Computed values

[r2SCAN meta-GGA] AgZrZnSn [Pmmm], on the lattice of MgZrZnSn: electron-phonon coupling constant λ = 0.309, electrons' mean free path at 300 K = 10.03 nm
[DFT (PBEsol)] HfTeCl2 [R3m]: hole mass (harmonic mean over directions) = 0.523 m_e, shear modulus (Hill average) = 26.00 GPa, Young's modulus (Hill average) = 70.23 GPa, elastic constant C11 = 135.5 GPa, elastic constant C12 = 93.94 GPa
[PET-OMat-S (machine-learned potential)] Co2YCaGe2 [C2/m] (remark: doubtful: it relaxed to a cell whose proportions differ from the given one's by over 8%): volume = 19.3 Å³/atom
[DFT-LDA] Sn2Ge4SiC [Fmm2]: density of states within about 0.4 eV of the Fermi level = 0.060 states/eV per atom
[DFT-LDA] NbYSe4 [C2/c], biaxially strained by +2% in the (010) plane: density of states within about 0.4 eV of the Fermi level = 0.155 states/eV per atom
[DFT (PBEsol)] InPd2Au [P4/mmm]: formation energy = -0.45 eV/atom
[rev-vdW-DF2] PbSnS4 [P3m1], (1+1) SL: highest zone-centre vibration of the computed cell = 316.5 cm⁻¹
[r2SCAN meta-GGA] Sn2AgTi6 [P-62m]: volume = 18.4 Å³/atom
[HSE06 hybrid DFT] Al7P2As2Sb3 [R3m]: calculated band gap = 1.10 eV
[HSE06 hybrid DFT] CaMgPd2Ga2 [P-3m1] (remark: doubtful: it includes the strain energy of another functional's geometry): formation energy = -0.76 eV/atom
[r2SCAN meta-GGA] In3AlAs2Sb2 [P3m1], +2% uniaxial strain along [0001]: volume = 30.6 Å³/atom
[DFT (PBEsol)] MoTi2 [I4/mmm]: volume = 15.9 Å³/atom